rearranged form of α-cristobalite SiO2(101) with NH2, recoil ejection of O from the surface, O atom 2.29 Å below the topmost atom, with 2 O-Si bonds to the surface, 12.33 eV recoil along the outward surface normal, 1.63 nm² cell, 0 K, single trajectory
functional: r²SCAN molecular dynamics
magnetic moment within the O's atomic spheres (at 4.52 fs): 0.00 μB
magnetic moment within the O's atomic spheres (at 9.71 fs): 0.00 μB
magnetic moment within the O's atomic spheres (at 15.21 fs): 0.35 μB
magnetic moment within the O's atomic spheres (at 23.78 fs): 1.14 μB
magnetic moment within the O's atomic spheres (at 34.28 fs): 1.33 μB
magnetic moment within the O's atomic spheres (at 44.78 fs): 1.41 μB

Si2ON2 in Cmc21, interstitial Ru
functional: r²SCAN with HSE06 band edges
remark: a lower state may be missing; a charge may not be stable; the carriers may be the host's own
lowest stable charge: -3 e

Ru in P63/mmc, hexagonal, substitutional P on the Ru site at the maximum of the generalized stacking fault energy (GSFE) curve for 1/3[-12-10] slip on the (10-10) plane
functional: r²SCAN
remark: not checked against measurements; the reference site may not be converged
segregation energy (on the site nearest the fault plane, negative if bound): -0.616 eV
segregation energy (on the lowest site near the fault, negative if bound): -0.978 eV

dissociation of adsorbed Ir(cyclo[CCHCHCHCH])(CH2CHCHCH2) into Ir(CH2CHCHCH2)* and cyclo[CCHCHCHCH]* on Ir(111)
functional: rev-vdW-DF2
remark: this method puts whole depositions too far uphill
reaction energy (each species adsorbed separately): 0.76 eV